{"compound": "CuRhTi", "space_group": "I4mm", "method": "r2SCAN-L", "atomic volume [Å3/atom]": 14.0}
{"compound": "Ga2SiZr", "space_group": "P4/mmm", "method": "HSE", "atomic volume [Å3/atom]": 16.7}